Calculated properties

r2SCAN on HSE06 geometries predicts that a Ni atom occupying a Ti lattice site (Ni$_\text{Ti}$) in tetragonal strontium titanate (charge -1, spin 1/2, about C1 symmetry, nucleus: Ti with 6 O at 1.84 to 2.04 Å, 3.88 Å from the atom with the most spin, mean of 2 alike) (remark: hardly checked against measurements for such a metal; some of the distortion may be the host's own; in a test radical the isotropic part was over 25% off the all-electron value) has an isotropic ⁴⁷Ti hyperfine coupling a of -8.90 MHz and an axial ⁴⁷Ti hyperfine coupling b (A∥ = a + 2b) of -1.12 MHz. RPBE on r2SCAN+rVV10 geometries predicts that a Pca2_1 ZrO$_2$(111) ferroelectric capacitor with Pd(111) electrodes under short-circuit boundary conditions (single-domain film of 6 cation layers, sharp interfaces, fcc Pd electrodes strained to the film lattice, P relative to cubic fluorite) (remark: the same calculation in HSE06 missed its lab check) has an electron barrier (interface that the polarization points away from) of 1.93 eV, an electron barrier (interface that the polarization points toward) of 1.78 eV, a hole barrier (interface that the polarization points away from) of 1.99 eV and a hole barrier (interface that the polarization points toward) of 2.14 eV. r²SCAN gives an O dangling bond (backed by one Si) with Cl in place of the O near the interface of SiO2 on Si(110) (depth in a-SiO$_2$ = 5.8 Å, relative to interface 1) (remark: one site in one model; shallow levels aren't counted) a stable charge across the gap of Si of 0.00 e. r2SCAN on HSE06 geometries predicts that a pair made of a Mn interstitial defect and a substitutional Au dopant (Mn$_\text{i}$–Au$_\text{Si}$) in silicon (Si) (charge 0, spin 2, about Cs symmetry, nucleus: Si with 4 Si at 2.35 to 2.42 Å and 1 Mn at 2.77 Å, 2.77 Å from the atom with the most spin) (remark: sensitive to the k-mesh) has a net spin on the atom (in its Voronoi cell) of 0.030 electrons. LAK with a full core hole on r2SCAN geometries predicts that an O atom (neighbours Ga at 1.93 Å (which has 4 O), Ga at 2.17 Å (6 O), In at 2.21 Å (6 O), In at 2.22 Å (5 O)) in amorphous oxide of In and Ga in the atomic ratio 1:5 (pristine, quenched model 2, 1 eV broadening, energies calibrated against the measured ZnO peak) (remark: not checked against measurements; a learned potential made the glass) has a peak cross-section of the O K-edge absorption (1st of 3 peaks) of 1.12 Mb, a peak cross-section of the O K-edge absorption (2nd of 3 peaks) of 0.79 Mb and a peak cross-section of the O K-edge absorption (3rd of 3 peaks) of 0.35 Mb. rev-vdW-DF2 predicts that the reaction MoI2* → MoI* + I* on Mo/Si-terminated tetragonal MoSi2(110) (remark: this method missed its lab check; the saddle has no imaginary mode on a rigid slab) has an activation barrier from the adsorbed reactant of 0.78 eV. LAK on r2SCAN geometries predicts that GaN:P (P6_3mc, N_P = 6.1×10²⁰ cm⁻³, substitutional on 1.39% of the N sublattice) (periodically doped with neutral impurities, r2SCAN cell parameters from before doping, excluding SOC) (remark: the same calculation in HSE06 missed its lab check; other states lie between the host-like edges) has a theoretical change in the band gap on doping (between the host-like band edges) of -0.002 eV. r2SCAN+rVV10 gives a neutral Mg atom on In's site in clean InSb (110) facet (periodic surface cell, 1.80 nm²) a mean length of the Mg atom's bonds to the host (in the top atomic layer) of 2.78 Å, a mean length of the Mg atom's bonds to the host (in the second atomic layer) of 2.83 Å, a mean length of the Mg atom's bonds to the host (in the third atomic layer) of 2.79 Å, a mean length of the Mg atom's bonds to the host (in the fourth atomic layer) of 2.79 Å and a mean length of the Mg atom's bonds to the host (in the sixth atomic layer) of 2.79 Å. DD-r2SCAN + one-dimensional multiphonon theory with HSE06 coupling predicts that a pair made of a substitutional N dopant and a substitutional C dopant (N$_\text{Ge}$–C$_\text{Ge}$) in germanium (Ge) (total spin moment of 1 μB in the -2 charge state and 0 μB in the -3 charge state) (remark: it has rearranged away from the named sites; one charge is never the lowest (negative U); depends on the cell's size; such values missed their lab check badly, and real capture can be far faster) has a direct multiphonon capture cross-section at 300 K (electron capture at charge -2) of 1.2e-16 cm². RPBE//rev-vdW-DF2 gives the reaction CH3CH2I* → CH3CHI* + H* on Mo(110) precovered with 2.3 (Cp) per nm² (1.75 nm² cell) (remark: the clean surface's value is doubtful; only an estimate, as no saddle converged; a reactant or product has no intact minimum; the clean surface's cell may differ in width; further bonds break past the saddle) an energy of the transition state less that on the clean surface, both relative to the gas of 0.55 eV. r2SCAN+rVV10 gives the reaction O-H* + SiH2Cl2 → O-SiH2Cl* + HCl (first ligand exchange) on amorphous InGaZnO$_4$ surface with 6.9 OH groups per square nanometer (slab area 1.16 nm² per cell) (remark: one patch of a glass that a learned potential made) a length of the new Si-O bond in the product of 1.60 Å. HSE06 predicts that K on Ba's site in rhombohedral BaTiO3 in R3m (remark: not checked against measurements) has a highest stable charge of 1 e and a lowest stable charge of -1 e. r²SCAN predicts that a pair made of a N atom occupying an O lattice site and a N atom occupying an O lattice site (N$_\text{O}$–N$_\text{O}$) in rhombohedral lanthanum aluminate (most stable geometry for each charge state) (remark: rough, as the host's stress is far from linear; depends on the cell's size; not checked against measurements) has a relaxation volume (charge +4, Fermi level at the valence band top) of 19.3 Å³, a relaxation volume (charge +4, Fermi level at the conduction band bottom) of 15.5 Å³, a slope of the formation energy with tensile biaxial strain in the (001) plane (charge +4, Fermi level at the valence band top) of -310 meV/%, a slope of the formation energy with tensile strain under uniaxial stress along [100] (charge +4, Fermi level at the valence band top, minimum over orientations) of -102 meV/% and a slope of the formation energy with tensile strain under uniaxial stress along [100] (charge +4, Fermi level at the valence band top, maximum over orientations) of -43 meV/%. DD-PBE0 on HSE06 geometries gives a pair made of a N atom occupying an O lattice site and a F atom occupying an O lattice site (N$_\text{O}$–F$_\text{O}$) in ferroelectric orthorhombic hafnium oxide (charge +1, spin 1/2, on the O site with 3 Hf at a mean 2.10 Å and the O site with 3 Hf at a mean 2.10 Å, about C1 symmetry, nucleus: N with 3 Hf at 2.10 to 2.20 Å, part of the defect and with the most spin) (remark: the electron may be partly the host's own) an isotropic ¹⁴N hyperfine coupling a of 18.7 MHz, an axial ¹⁴N hyperfine coupling b (A∥ = a + 2b) of 37.1 MHz, a quadrupole coupling eQVzz/h of ¹⁴N of 5.90 MHz and a net spin on the atom (in its Voronoi cell) of 0.836 electrons. LDA gives RP-structured Ba$_3$Hf$_2$O$_7$ ((001) film at -2% biaxial strain, space group Ccce, the ideal Ruddlesden-Popper cell's axes a ≤ b) (remark: not checked against measurements) a lattice constant a of 4.041 Å, a lattice constant b of 4.041 Å, a lattice constant c of 21.817 Å, a volume per formula unit of 178.14 Å³ and a mean bond angle at the anions that join octahedra of 170.3 degrees. DD-r2SCAN gives a pair made of a S atom occupying an O lattice site and a S atom occupying an O lattice site (S$_\text{O}$–S$_\text{O}$) in monoclinic gallium oxide (most stable geometry for each charge state) (remark: the pair may not be bound; its two charges lie on unlike sites or axes; not checked against measurements) a transition level above valence band (+2/0) of 2.81 eV, a pressure coefficient of the transition level's height above the valence band (+2/0) of 9 meV/GPa and a pressure coefficient of the transition level's depth below the conduction band (+2/0) of 36 meV/GPa.